compound	method	remark	electron Schottky barrier [eV]	hole Schottky barrier [eV]
V2Ga5 on a ZnO(0001) substrate	r2SCAN with HSE06 band edges	this method failed its lab check	0.18	2.32
hexagonal WC(10-11)/orthorhombic GeS(100) stack	r2SCAN+rVV10 with HSE06 band edges	this method failed a lab check: a barrier's change between two metals on one substrate	0.52	1.17